Computed values

an O vacancy with added 2 F near the interface of amorphous SiO2 on β-Ga2O3(-201), 1.0 Å into the β-Ga2O3 from interface 1 by HISS (remark: one site in one model; the same calculation in HSE06 missed its lab check) => (+1/0) charge-state transition level above the valence-band edge of β-Ga$_2$O$_3$ 1.51 eV